{"formula": "Ta_Ti substitutional defect in amorphous Ru₅₀Ti₅₀", "case": "mean across local environments, one per site", "xc": "PBEsol on r2SCAN geometries", "remark": "not checked against measurements; a learned potential made the glass; only 1 site gave a value", "substitution energy (against bulk Ta and bulk Ti) [eV]": 0.45}
{"formula": "Ni-site V in amorphous Ni₅₀Ta₅₀", "case": "mean across local environments, one per site", "xc": "DFT-r2SCAN", "remark": "not checked against measurements; a learned potential made the glass; only 2 sites gave a value", "substitution energy (against bulk V and bulk Ni) [eV]": 0.64}
{"formula": "S_Co defect 0.2 Å beneath the Al/Co-terminated (110) surface of CoAl", "case": "structural relaxation displaces sulfur from the site", "xc": "BEEF-vdW on rescaled rev-vdW-DF2 geometries", "remark": "the same calculation in rev-vdW-DF2 missed its lab check on pure metals", "substitution energy (S taken from gaseous H2S minus H2, Co returned to ferromagnetic solid Co) [eV]": -1.11, "segregation energy (from the like site 4.1 Å deep, negative if this site is favored) [eV]": -4.07}
{"formula": "single palladium atom substituted into the copper lattice 4.1 Å beneath the (111) face", "xc": "r2SCAN+rVV10 on rescaled rev-vdW-DF2 geometries", "remark": "the same calculation in rev-vdW-DF2 missed its lab check on pure metals", "substitution energy (Pd taken from solid Pd, Cu returned to solid Cu) [eV]": -0.42}
{"formula": "S in place of one Ru atom in the top plane of the Al/Ru-terminated RuAl(110) surface", "case": "S relaxes off the site", "xc": "BEEF-vdW on rescaled rev-vdW-DF2 geometries", "remark": "the same calculation in rev-vdW-DF2 missed its lab check on pure metals; metastable, as the impurity lies lower away from the site", "substitution energy (S taken from gaseous H2S minus H2, Ru returned to solid Ru) [eV]": -0.87, "segregation energy (from the like site 4.2 Å deep, negative if this site is favored) [eV]": -2.48}
{"formula": "Al-terminated NiAl(100) slab with Ga substituted at one Al site 5.7 Å below the surface", "xc": "rev-vdW-DF2", "remark": "this method missed its lab check on pure metals; the clean slab may be magnetic", "substitution energy (Ga taken from gaseous GaH3 minus 3/2 H2, Al returned to solid Al) [eV]": -0.90}
{"formula": "Nb_Ti defect 3.1 Å beneath the Si/Ti-terminated (210) surface of TiSi", "case": "b < c < a setting", "xc": "rev-vdW-DF2", "remark": "this method missed its lab check on pure metals", "substitution energy (Nb taken from solid Nb, Ti returned to solid Ti) [eV]": 0.18, "segregation energy (from the like site 5.1 Å deep, negative if this site is favored) [eV]": -0.09}
{"formula": "single silver atom in place of Si in the top plane of the Si/Ti-terminated C54 TiSi₂ (131) surface", "case": "a < b < c setting", "xc": "RPBE on rescaled rev-vdW-DF2 geometries", "remark": "the same calculation in rev-vdW-DF2 missed its lab check on pure metals", "substitution energy (Ag taken from solid Ag, Si returned to solid Si) [eV]": 0.88, "segregation energy (from the like site 4.6 Å deep, negative if this site is favored) [eV]": -1.39}
{"formula": "TiN(100) surface with one Ti atom 4.2 Å below it replaced by Ni", "xc": "r2SCAN+rVV10 on rescaled rev-vdW-DF2 geometries", "remark": "the same calculation in rev-vdW-DF2 missed its lab check on pure metals", "substitution energy (Ni taken from ferromagnetic solid Ni, Ti returned to solid Ti) [eV]": 4.50}
{"formula": "W-site V in amorphous W₅₀Si₂₀N₃₀", "case": "mean across local environments, one per site", "xc": "RPBE on r2SCAN geometries", "remark": "not checked against measurements; a learned potential made the glass", "substitution energy (against bulk V and bulk W) [eV]": -1.08}
{"formula": "N-terminated ε-TaN(101̄1) with Mg in place of one N atom 2.4 Å below the surface", "case": "structural relaxation displaces magnesium from the site", "xc": "BEEF-vdW on rescaled rev-vdW-DF2 geometries", "remark": "the same calculation in rev-vdW-DF2 missed its lab check on pure metals; metastable, as the impurity lies over 1 eV lower away from the site", "substitution energy (Mg taken from solid Mg, N returned to gaseous NH3 minus 3/2 H2) [eV]": 7.91}
{"formula": "In substituting for one Ni atom 5.2 Å beneath the (100) surface of ferromagnetic Ni", "xc": "BEEF-vdW on rescaled rev-vdW-DF2 geometries", "remark": "the same calculation in rev-vdW-DF2 missed its lab check on pure metals", "substitution energy (In taken from gaseous InH3 minus 3/2 H2, Ni returned to ferromagnetic solid Ni) [eV]": -1.73}